{"formula": "P2Br4(1 0 2) surface", "sg": "P-1", "xc": "r2SCAN+D4", "surface formation energy [J/m2]": 0.10}
{"formula": "ordered Mg7Ga0.5Al0.5(10-11) surface", "sg": "P-6m2", "xc": "DFT (r2SCAN)", "surface formation energy [J/m2]": 0.70}
{"formula": "LaPdPtGa2(1 1 1) surface", "sg": "P4/nmm", "xc": "DFT (r2SCAN)", "remark": "perhaps lowered by a distortion", "surface formation energy [J/m2]": 1.25}
{"formula": "columbite MnNb2O6(0 1 0) surface", "xc": "DFT (r2SCAN)", "surface formation energy [J/m2]": 0.97}